First-principles data

| crystal | space group | system | theory | result |
|---|---|---|---|---|
| IrTiSi | Pnma | - | derived from VASP (r2SCAN) and from the RPA on formation and cohesion (on r2SCAN's orbitals) | absolute deviation of the functional's formation energy E_f from the RPA value 0.09 eV atom⁻¹ |
| Lu2VMnC3 | Cm | (20-1) surface | GGA-PBEsol | E_surf 2.29 J/m^2 |